Calculated properties

| crystal | symmetry | system | functional | remark | result | experiment |
|---|---|---|---|---|---|---|
| intermetallic Nb₆Mo₅Al | C2/m, monoclinic | - | OFR2 | - | electronic density of states near the Fermi level (within about 0.4 eV) 0.657 states/eV per atom | - |
| CsKMgSnS4 | I222 | - | GAM | - | volume per atom 29.5 Å^3/atom | - |
| AlB2-type HfB₂(11-20) surface | P6/mmm, hexagonal | t_film = 9.4 Å | r2SCAN | - | workfunction 4.31 eV | HfB2 (P6/mmm): work function = 3.5 eV (thermionic emission) |
| intermetallic Au₂Sn(0 0 1) surface | I4/mmm, tetragonal | t_film = 12.7 Å | PBEsol | - | electronic density of states near the Fermi level (within about 0.2 eV) 0.353 states/eV per atom | - |
| barium sulfide (Ba₂S) | P4/nmm, tetragonal | neutral S self-interstitial (Sᵢ), Ba-rich case, periodic cell with 24 atoms | MACE-MPA-0 (machine-learned potential) | - | E_form -0.21 eV | - |
| Ba3CaRu2O9 | P63/mmc | neutral Ca interstitial, 30-atom cell | PBEsol | not the ground state; doubtful: a missing or small moment may come from starting with too little spin, or none | net magnetic moment of the simulation cell (spin only) 6 μB; maximum spin magnetic moment on a single atom 0.968 μB | - |
| intermetallic Ti₃MnPt₁₂ | P4/mmm, tetragonal | neutral Ti-site vacancy (VTi) (site 1 of 2), cell size N_atoms = 32 | PBEsol | - | mean outward relaxation of the nearest neighbours around the defect -0.013 Å; maximum host-atom displacement 0.161 Å | - |
| Ba₂Fe₂OSe₂F₂ | I4/mmm, tetragonal | - | r2SCAN | - | electronic density of states near the Fermi level (within about 0.2 eV) 0.235 states/eV per atom; spin polarisation near the Fermi level -99.98 %; maximum spin magnetic moment on a single atom 3.468 μB | - |
| intermetallic YAu₂Ga₂ | P4/nmm, tetragonal | - | optB86b-vdW | - | electronic density of states near the Fermi level (within about 0.2 eV) 0.489 states/eV per atom | - |
| ThCr2Si2-type SrCo2Si2 | I4/mmm | (100) surface, 5.8 Å film | PBEsol | - | workfunction 3.72 eV | - |
| intermetallic AgZnIn | P3m1, trigonal | neutral In antisite on the Zn site (InZn), cell size N_atoms = 27 | r2SCAN | - | electronic density of states near the Fermi level (within about 0.4 eV) 0.318 states/eV per atom | - |
| intermetallic La₂Co₃RhPt₆ | C2/m, monoclinic | - | SevenNet-0 (machine-learned potential) | not the ground state | volume per atom 17.7 Å^3/atom | - |
| HgZnS2 | I-42d | Ga substituting for Zn, 1 in 8 | HSE06 | - | theoretical largest gap near E_F 1.475 eV; theoretical E_gap (HOMO-LUMO) 0.000 eV | - |
| Ba₂Si₃O₈ | P2₁/c, monoclinic | - | HSEsol | - | theoretical bandgap 6.19 eV | - |
| intermetallic CoPd | - | (10-10) slab, slab thickness ca. 9 Å, Miller indices {211} in the underlying cubic lattice, Ir substitution at the outermost Pd positions | PBEsol | - | electronic density of states near the Fermi level (within about 0.2 eV) 1.358 states/eV per atom; spin polarisation near the Fermi level -42.08 %; maximum spin magnetic moment on a single atom 1.956 μB | - |
| zinc hafnium nitride (ZnHfN₂) | I-42d, tetragonal | - | r²SCAN+D3(BJ)+SOC | doubtful: it includes the strain energy of another functional's geometry | formation energy -1.11 eV/atom | - |